DFT results

r²SCAN+rVV10 gives Fr2KYCl6 (Fm-3m) an EFG Vzz (Fr) of 0.00 ×10²¹ V/m², an EFG Vzz (K) of 0.00 ×10²¹ V/m², an EFG Vzz (Y) of 0.00 ×10²¹ V/m², an EFG Vzz (Cl) of 2.30 ×10²¹ V/m², an asymmetry parameter of the electric field gradient at Cl of 0.00 and a Cl NQCC (absolute value) of 4.53 MHz.

DFT-r2SCAN predicts that InIrMgNi (F-43m) has a 5p orbital population per In atom (occupied states) of 2.7 and a barycentre of the filled part of the In 5p band referenced to the Fermi energy of -3.86 eV.

DFT-r2SCAN gives Mg2Ni (I4/mmm) a NN Mg–Ni separation of 2.63 Å.

DFT-r2SCAN predicts that PdTi2V (P4/mmm) has a logarithmic derivative of the magnetic moment with respect to volume of 4.04 and a K of 139 GPa.

r²SCAN+rVV10 predicts that AuInPtTe3 (Cmcm) has a Pt 5d projected DOS at the Fermi level (states/eV per Pt atom) of 0.24, an Au 5d projected DOS at the Fermi level (states/eV per Au atom) of 0.13, an In 5s projected DOS at the Fermi level (states/eV per In atom) of 0.16, an In 5p projected DOS at the Fermi level (states/eV per In atom) of 0.20, a Te 5s projected DOS at the Fermi level (states/eV per Te atom) of 0.025 and a Te 5p projected DOS at the Fermi level (states/eV per Te atom) of 0.34.

DFT-HSE06 predicts that F18Sr2Zn7 (P-1) has a calculated smallest direct gap of 6.69 eV and a calculated band-gap energy (incl. SOC) of 6.66 eV.

DFT-r2SCAN gives MoGa12Al6 (R-3) a volume of 18 Å³/atom.

r²SCAN+rVV10 gives W2MoSe2S4 (P3m1) a me* (DOS) of 1.5 m₀, an effective density of states in the conduction band at room temperature of 4.6e+19 cm^-3, a ΔE to next CB of 0.34 eV, an effective mass of a hole (m*h) of 0.87 m₀, a hole DOS effective mass of 1.7 m₀ and an effective density of states in the valence band at room temperature of 5.5e+19 cm^-3.

DFT-r2SCAN predicts that Ca3Pd6Sn2 (Im-3m) has a modulus of elasticity in shear of 32.0 GPa, a Young's modulus (Y) of 82.6 GPa, a Poisson ratio (ν) of 0.29, a density ρ of 7.15 g/cm3, a K of 66.0 GPa and a universal anisotropic index of 0.92.

DFT-r2SCAN gives In3Sr2Y (Cmmm) a CIE L* of 83, an a* of -2, a CIE b* of 1 and a C* value in CIELAB color space of 2.

r²SCAN+rVV10 predicts that BiPSr3 (P21/c) has an EFG Vzz (Bi) of -8.54 ×10²¹ V/m², an asymmetry parameter of the electric field gradient at Bi of 0.87, a Bi NQCC (absolute value) of 87.1 MHz, a highest nuclear quadrupole resonance frequency of bismuth of 13.6 MHz, an EFG Vzz (P) of 2.28 ×10²¹ V/m² and an asymmetry parameter of the electric field gradient at P of 0.91.

r²SCAN+rVV10 gives C6H8MnN2O4S (Cmcm) a 2p orbital population per N atom (occupied states) of 4.1, an occupied N 2p band centre relative to the VBM of -6.77 eV, a 1s orbital population per H atom (occupied states) of 0.6, an occupied H 1s band centre relative to the VBM of -7.32 eV, a 3d orbital population per Mn atom (occupied states) of 5.2 and an occupied Mn 3d band centre relative to the VBM of -2.00 eV.

r²SCAN+rVV10 shifted to the HSE06 gap predicts that ordered Ba0.8Sr0.2S (Immm) has a static refractive index n(0) of 2.10, a high-frequency dielectric constant of 4.40, a n(589 nm) of 2.19, a long-wavelength Δn of 0.001, a birefringence at 589 nm of 0.002 and an Abbe value of 15.

r²SCAN+U gives Li2MgO4V (P2/m) a NN V–O separation of 1.86 Å, a NN Mg–O separation of 2.04 Å and a NN Li–O separation of 2.05 Å.

DFT-r2SCAN gives AlC2SV4 (P-6m2) an EFG Vzz (S) of 2.07 ×10²¹ V/m², an asymmetry parameter of the electric field gradient at S of 0.00, a S NQCC (absolute value) of 3.48 MHz and a highest nuclear quadrupole resonance frequency of sulfur of 1.74 MHz.

DFT-r2SCAN predicts that LaPd2In2 (I4/mmm) has a width of the energy range where the principal components of Re ε differ in sign of 0.00 eV and an average interband dielectric loss factor ε″ over the 800–2500 nm band of 33.

r²SCAN+rVV10 predicts that Ba2P4SrZn2 (C2/m) has an elastic tensor component C44 of 38.5 GPa, an elastic tensor component C55 of 38.9 GPa, an elastic tensor component C66 of 33.2 GPa, an elastic tensor component C15 of 2.2 GPa, an elastic tensor component C25 of -0.3 GPa and an elastic tensor component C35 of 8.4 GPa.

DFT-r2SCAN gives Y2Mn2GeSiC (Cm) a magnetic moment of 0.0 Bohr magnetons per atom.

r²SCAN+rVV10 predicts that Au2Cs2P2S6 (C2/m) has a volume of 27 Å³/atom.

DFT-r2SCAN gives Ni4AlSi (Pmc21) a ħω_p (intraband, unscreened) of 2.92 eV, a lowest principal unscreened plasma frequency of 2.42 eV, a lowest plasmon excitation energy of 19.58 eV, a plasmonic FOM (−Re ε/Im ε) at 633 nm of 0.36, a solar absorptance αs (opaque) of 39 % and a visible light transmittance of a 10 nm film of 30 %.

DFT-r2SCAN gives F4Na2O2W (Pbcn) an average Bader charge of Na of 0.91 e, an average Bader charge of W of 3.21 e, an average Bader charge of O of -1.02 e and an average Bader charge of F of -0.75 e.

DFT-r2SCAN predicts that IrPt4Rh4 (I4/mmm) has a 4d orbital population per Rh atom (occupied states) of 8.2, a barycentre of the filled part of the Rh 4d band referenced to the Fermi energy of -2.98 eV, a 5d orbital population per Ir atom (occupied states) of 7.9, a barycentre of the filled part of the Ir 5d band referenced to the Fermi energy of -3.38 eV, a 5d orbital population per Pt atom (occupied states) of 8.8 and a barycentre of the filled part of the Pt 5d band referenced to the Fermi energy of -3.97 eV.

DFT-r2SCAN gives C2TaY2 (C2/c) an interband contribution to ε2 at 0.5 eV of 28, an interband contribution to ε2 at 0.75 eV of 30, an interband contribution to ε2 at 1 eV of 24, an interband contribution to ε2 at 1.25 eV of 17, an interband contribution to ε2 at 1.5 eV of 13 and an interband contribution to ε2 at 2 eV of 8.7.

DFT-r2SCAN gives CoMnZn2 (I4/mmm) a maximum integrated spin magnetization within an atomic sphere of 3.38 μ_B.